compound; case; method; remark; isotropic HFCC for ¹³C [MHz]; ¹³C anisotropic hyperfine parameter b (A∥ = a + 2b) [MHz]
cubic diamond (carbon); Fe_C defect, charge +1, spin 1/2, about D2d symmetry, nucleus: C with 4 C at 1.54 to 1.55 Å, 2.96 Å from the atom with the most spin, mean of 12 alike; r²SCAN on HSE06 geometries; in a test radical the isotropic part was over 25% off the all-electron value; -1.41; 0.86